DFT results

## In2GeSe2 [R3m]
r²SCAN+rVV10 results
D_calc: 5.43 g/cc
energy relative to the most stable decomposition products: 4 meV atom⁻¹
cohesive energy of the solid: 3.47 eV atom⁻¹

## Sn2Nb2O5 [P21]
r²SCAN+rVV10 results
D_calc: 5.64 g/cc
energy relative to the most stable decomposition products: 65 meV atom⁻¹
cohesive energy of the solid: 6.07 eV atom⁻¹
DOS at EF: 0.04 per eV per atom

## Ba3B19O7 [Pmn21], no spin
DFT-r2SCAN results
D_calc: 4.17 g/cc
cohesive energy of the solid: 6.33 eV atom⁻¹

## Fe2AlO4 spinel [Fd-3m]
r²SCAN+U results
D_calc: 4.72 g/cc
energy relative to the most stable decomposition products: 63 meV atom⁻¹

## NbVS3 [P-3c1]
r²SCAN+rVV10 results
D_calc: 4.66 g/cc
cohesive energy of the solid: 5.55 eV atom⁻¹
DOS at EF: 0.018 per eV per atom

## BaSr2Cu3O6 [P6/mmm]
r²SCAN+U results
D_calc: 5.04 g/cc
energy relative to the most stable decomposition products: 289 meV atom⁻¹

## Ti5Ge4 [Pnma]
DFT-r2SCAN results
D_calc: 6.12 g/cc
energy relative to the most stable decomposition products: -22 meV atom⁻¹
cohesive energy of the solid: 5.06 eV atom⁻¹
DOS at EF: 0.52 per eV per atom

## NiNbF8 [C2/m]
r²SCAN+U+rVV10 results
D_calc: 4.12 g/cc
energy relative to the most stable decomposition products: 96 meV atom⁻¹

## Ti3PbN [Pm-3m]
DFT-r2SCAN results
D_calc: 7.95 g/cc
energy relative to the most stable decomposition products: 105 meV atom⁻¹
cohesive energy of the solid: 5.16 eV atom⁻¹
DOS at EF: 0.73 per eV per atom

## ScWAs3 [Cm]
r²SCAN+rVV10 results
D_calc: 8.25 g/cc
energy relative to the most stable decomposition products: 93 meV atom⁻¹
cohesive energy of the solid: 4.97 eV atom⁻¹
DOS at EF: 0.34 per eV per atom

## Lu2HgSiO6 [P-1]
r²SCAN+rVV10 results
D_calc: 8.77 g/cc
energy relative to the most stable decomposition products: 31 meV atom⁻¹
cohesive energy of the solid: 6.18 eV atom⁻¹

## CuScO3 [R3c]
r²SCAN+U results
D_calc: 4.97 g/cc
energy relative to the most stable decomposition products: 130 meV atom⁻¹

## BiGa3O6 [Cmc2_1]
DFT-r2SCAN results
D_calc: 6.57 g/cc
energy relative to the most stable decomposition products: 9 meV atom⁻¹
cohesive energy of the solid: 4.68 eV atom⁻¹

## NaCl-type chromium(II) telluride
DFT-r2SCAN results
D_calc: 6.33 g/cc
energy relative to the most stable decomposition products: 46 meV atom⁻¹
cohesive energy of the solid: 3.24 eV atom⁻¹
DOS at EF: 0.37 per eV per atom

## rock-salt YSb [Fm-3m]
r²SCAN+rVV10 results
D_calc: 5.92 g/cc
cohesive energy of the solid: 4.97 eV atom⁻¹
DOS at EF: 0.111 per eV per atom
observed: density = 5.97 g/cm³ (cubic), cohesive energy = 911 kJ/mol (heats of formation)

## Zr2Te3F2 [P-1]
r²SCAN+rVV10 results
D_calc: 5.68 g/cc
energy relative to the most stable decomposition products: 43 meV atom⁻¹
cohesive energy of the solid: 5.13 eV atom⁻¹
DOS at EF: 0.10 per eV per atom

## BiOS [P2_1/m]
r²SCAN+rVV10 results
D_calc: 7.30 g/cc
energy relative to the most stable decomposition products: 31 meV atom⁻¹
cohesive energy of the solid: 3.80 eV atom⁻¹

## Pb2TiO3 [P4mm]
r²SCAN+U+rVV10 results
D_calc: 8.41 g/cc
energy relative to the most stable decomposition products: 117 meV atom⁻¹
DOS at EF: 0.09 per eV per atom

## TaPt2B [P6_222]
DFT-r2SCAN results
D_calc: 16.60 g/cc
energy relative to the most stable decomposition products: 440 meV atom⁻¹
cohesive energy of the solid: 6.66 eV atom⁻¹
DOS at EF: 0.58 per eV per atom

## IrZnGa2 [P42/mnm]
DFT-r2SCAN results
D_calc: 9.39 g/cc
energy relative to the most stable decomposition products: -40 meV atom⁻¹
cohesive energy of the solid: 3.99 eV atom⁻¹
DOS at EF: 0.06 per eV per atom

## diantimony trisulfide (Sb2S3) [R-3m]
r²SCAN+rVV10 results
D_calc: 4.63 g/cc
cohesive energy of the solid: 3.21 eV atom⁻¹
observed: Sb2S3 (Pnma): cohesive energy = 3.12 eV per atom (heats of formation); Sb2S3 (orthorhombic, Pnma): density = 4.6 g/cm³

## CuIrO3 [P2_1]
DFT-r2SCAN results
D_calc: 9.75 g/cc
energy relative to the most stable decomposition products: 41 meV atom⁻¹
cohesive energy of the solid: 4.74 eV atom⁻¹
DOS at EF: 0.30 per eV per atom

## YMn3Co2 [Cmmm]
DFT-r2SCAN results
D_calc: 6.65 g/cc
energy relative to the most stable decomposition products: 132 meV atom⁻¹
cohesive energy of the solid: 3.93 eV atom⁻¹
DOS at EF: 0.54 per eV per atom

## titanous fluoride (TiF3) [C2/c]
r²SCAN+U+rVV10 results
D_calc: 3.38 g/cc
observed: TiF3 (R-3c): density = 3 g/cm³ (powder)